formula & case & theory & remark & result \\
\hline
TiO$_{2}$ (anatase, 8 f.u.) with Ti partially replaced by 2 La and 1 W & most stable arrangement identified, P1 cell fully relaxed at 0 GPa & r2SCAN+rVV10 & not checked against measurements; the anatase cell is probably only metastable; the anatase cell is partly reconstructed & average Ti–ligand bond length 1.923 angstrom; shortest Ti–X bond (X = any bonded atom) 1.791 angstrom; effective co-ordination number of titanium 5.2; largest deviation of Ti from its ideal lattice site 0.86 angstrom; average La–ligand bond length 2.426 angstrom; shortest La–X bond (X = any bonded atom) 2.288 angstrom \\
amorphous Si$_{46}$N$_{32}$C$_{26}$H$_{28}$ (SiCN:H, [H] = 21 at.%) & reaction Si-C + H2O → Si-OH + H-C of one molecule with one Si-C bond, attack on Si bonded to 2 N and 2 C, cleaving one 1.92 Å bond to C that carries 1 H and 3 Si, at 84°, 111° and 113° to that bond, site chosen for low TS energy & rev-vdW-DF2 on r2SCAN+rVV10 geometries & barely checked against measurements; the glass is a bond-switching model; other bonds change too; this glass's gap and easiest reactions may be those of defects; probably about 0.2 eV too low, to judge by coupled cluster on molecules; the highest of 2 saddles; a higher saddle may lie on the way & energy barrier relative to the most stable pre-reaction complex at the bond 0.49 eV \\
amorphous InGaZnO_x (In/Ga/Zn molar ratio 1/3/2) & O atom (neighbours Ga at 1.87 Å (which has 4 O), Ga at 1.92 Å (3 O), In at 2.09 Å (5 O); 2.3 Å from the defect) at an O vacancy (charge 0; the missing O was bonded to 1 In, 1 Ga and 1 Zn; nearest metals Ga at 1.4 Å, Zn at 1.6 Å, In at 2.4 Å, Ga at 3.1 Å and In at 3.4 Å), 1 eV line broadening, absolute energy scale set by the measured peak of ZnO & r2SCAN with half a core hole & not checked against measurements; a learned potential made the glass & O K-edge XAS peak cross-section (1st of 3 peaks) 1.03 Mb; oxygen K-edge photoabsorption cross section at peak 2 of 3 0.95 Mb; σ$_{peak}$ (O K-edge XAS, peak 3 of 3) 0.50 Mb \\
gaseous ZnEt(OMe) & name: ethyl(methoxo)zinc & CCSD(T)//ωB97X-D3(BJ) & not checked against measurements; the ion is at best metastable & EA (adiabatic) -0.14 eV; vertical photodetachment energy of the anion 0.73 eV \\
AlEt3 adsorbed on bare Cu2O(111) & coverage 0.81 per nm², reacted: split into AlC4H10 (on Cu and O) and C2H5O (with O from the surface, unbound), 1 Al-C bond opened & RPBE-D3//r2SCAN+rVV10 & not checked against measurements; counts from the monomer, though the vapour can be largely dimers; the surface is metastable, as it has a lower form; other products may be lower & reactive adsorption energy from the gas (negative if exothermic) -4.50 eV \\
wurtzite-type Al$_{0.75}$Sc$_{0.25}$N with gallium substituted on 8.33% of the cation sites & (0001) film, equibiaxial strain +1%, one SQS realization, cell contents Al$_{32}$Sc$_{12}$Ga$_{4}$N$_{48}$ & DFT (PBEsol) & not checked against measurements & lattice parameter a 3.261 angstrom; c lattice parameter 4.965 angstrom \\
α-Ga$_{2}$O$_{3}$ & phosphorus atom occupying a gallium lattice site, uncharged & HSE06 hybrid DFT & - & direction-independent on-site spring constant k of phosphorus 26.7 eV/Å² \\
amorphous SiO$_{2}$ surface bearing 4.1 OH groups per nm² & reaction O-H* + Mo(NtBu)2(NMe2)2 → O-Mo(NtBu)2(NMe2)* + HNMe2 (Mo(NtBu)2(NMe2)2 = bis(tert-butylimido)bis(dimethylamido)molybdenum) at a full inhibitor layer of acetic acid (bound by AcOH + OH* → C2H3O2* + H2O; 3.4 per nm²), less one molecule per cell,, 1.45 nm² surface unit cell, gas-phase pressure of 10 Pa & transition-state theory on rev-vdW-DF2//r2SCAN+rVV10 & not checked against measurements; an unconfirmed saddle; one patch of a glass that a learned potential made; the separated products may be too high; the slab has a lower form; with estimated vibrations & log10 of net reaction events per site per second at 150 °C, disregarding competing reactions 4.1; log10 of net reaction events per site per second at 250 °C, disregarding competing reactions 3.6; log10 of net reaction events per site per second at 350 °C, disregarding competing reactions 2.6 \\
B + Br system (two neutral atoms in free space) & lowest potential curve found, separated-atom asymptote set to zero & scalar-relativistic Hartree-Fock & not checked against measurements & pair potential V(r) at r = 1.5 Å -0.382 eV; pair potential V(r) at r = 1.6 Å -1.815 eV \\
freestanding (010)-oriented Hf$_{0.5}$Zr$_{0.5}$O$_{2}$ thin film 2 cation layers thick, cut from the ferroelectric orthorhombic Pca2_1 phase & clean slab, c as the polar axis, Hf layers alternating with Zr layers & r2SCAN+rVV10 & not checked against measurements & E$_{rel}$ of the parent crystal (reference: bulk monoclinic P21/c) 38.7 meV per cation \\
aqueous reaction of NH$_{3}$ with Si(OH)$_{3}$–NHSiH$_{3}$ (a molecular model of silicon nitride) to cleave the Si–N linkage & associative attack at 1 molar etchant, with 3 more water molecules included explicitly & ωB97M-V/C-PCM//B3LYP-D4 & this method missed its lab check & free energy of adduct intermediate IM3 with respect to the isolated reactants at 25 °C 57.8 kJ/mol; fourth transition-state free energy with respect to infinitely separated reactants (silicon–nitrogen bond cleavage, 25 °C) 73.2 kJ/mol; Gibbs energy ΔG of the post-reactive complex relative to the reactants at infinite separation (25 °C) 34.5 kJ/mol \\
a-InGaZnO$_{4}$ cooled at a rate of 3 × 10¹² K/s & O atom (bonded to 2 Ga and 2 Zn at 1.87 to 2.13 Å), no defects, quench #2 & r2SCAN with semicore states & such values missed their lab check; a learned potential made the glass & ¹⁷O quadrupolar coupling constant C_Q -2.98 MHz \\
the gas-phase dissociative electron attachment e⁻ + SiHI2 → SiI2⁻ + H & - & CCSD(T)//ωB97X-D3(BJ) & not checked against measurements & thermochemical threshold at 0 K 0.32 eV \\
LiF(100) surface & top Li atom (originally bonded to 5 F) carrying 1 HCOO (the surface has 1 F fewer), 1.18 nm² surface cell & r2SCAN+rVV10 & - & Bader partial charge on the lithium atom 0.91 e; Q$_{Bader}$(ligands, total) -0.91 e; Δz of the Li atom (positive outward) -0.01 angstrom; shortest bond length between the Li atom and the surface 1.91 angstrom; remaining back-bond count of the Li atom to the surface 4 \\
elementary step C$_{2}$H$_{5}$* + * → C$_{2}$H$_{4}$* + H* on Ru(0001) & - & RPBE//rev-vdW-DF2 & not checked against measurements & energy change of the surface reaction, each species adsorbed on its own -0.21 eV \\
macedonite (PbTiO$_{3}$) & phosphorus atom occupying a lead lattice site, at the chemical-potential limit giving the lowest formation energy, Δμ(P) = -2.64 eV, Δμ(Pb) = 0 eV (elemental references) & r2SCAN with HSE06 band edges & not checked against measurements & formation energy in the +3 charge state with the Fermi level at the valence band maximum -0.95 eV; formation energy in the +2 charge state with the Fermi level at the valence band maximum 0.61 eV; formation energy in the +1 charge state with the Fermi level at the valence band maximum 1.78 eV; formation energy in the 0 charge state with the Fermi level at the valence band maximum 4.59 eV; formation energy in the -1 charge state with the Fermi level at the valence band maximum 8.23 eV; formation energy for E$_{F}$ in the middle of the band gap 3.31 eV \\